{"compound": "Ti2Ta4Nb", "space_group": "P-1", "method": "PET-MAD-S 1.6 (machine-learned potential)", "compression modulus [GPa]": 128}
{"compound": "BiC2SnY4", "space_group": "No. 187", "method": "DFT (PBEsol)", "compression modulus [GPa]": 84}
{"compound": "Pt4Ta", "space_group": "No. 87", "method": "r2SCAN meta-GGA", "compression modulus [GPa]": 276}
{"compound": "CuPd4Sn", "space_group": "No. 12", "method": "DFT (PBEsol)", "compression modulus [GPa]": 179}
{"compound": "Ag12Au2In5", "space_group": "No. 12", "method": "PET-OMat-S (machine-learned potential)", "compression modulus [GPa]": 70}
{"compound": "P2Pd8Zn3", "space_group": "No. 65", "method": "DFT (PBEsol)", "compression modulus [GPa]": 148}
{"compound": "YCo4Sn6", "space_group": "I-42m", "method": "MACE-MPA-0 (machine-learned potential)", "compression modulus [GPa]": 100}
{"compound": "Co2Cr2NiPt3", "space_group": "No. 69", "method": "PET-OMat-S (machine-learned potential)", "compression modulus [GPa]": 184}